Computed values

compound & space group & system & functional & result \\
\hline
TaRh7 & Fm-3m & (110) surface & r2SCAN & surface energy per unit area 2.6 J m-2 \\
(0 1 0)-oriented As$_{2}$BRb$_{3}$ surface & C2/c & - & r2SCAN & surface energy per unit area 0.2 J m-2 \\
Ga$_{2}$LaRh$_{3}$ & P6/mmm & - & r2SCAN & bulk elastic modulus 152 GPa \\
Ru$_{7}$W & P-6m2 & - & r2SCAN & {0001} Wulff area fraction 13.8 % \\
Ba$_{7}$Nb$_{16}$O$_{48}$Sn & Fmm2 & - & r2SCANh & volume 14 Å^3/atom \\
NiTi$_{3}$Zn$_{2}$ & P4mm & - & r2SCAN & shear modulus μ 64 GPa; elastic modulus 167 GPa \\
(1 0 1)-oriented Ag$_{16}$B$_{8}$Ga$_{7}$LuSe$_{32}$ surface & I-4 & - & r2SCAN & surface energy per unit area 0.4 J m-2 \\
N$_{5}$Nb$_{4}$ & I4/m & dilute-limit Rh incorporation & r2SCAN & solution energy of Rh on the Nb site 1.96 eV; solution energy of Rh on the Nb site at saturation 1.96 eV; ΔV per Rh-for-Nb substitution 0.2 Å^3; solute–vacancy binding energy of Rh substituting for Nb 0.44 eV \\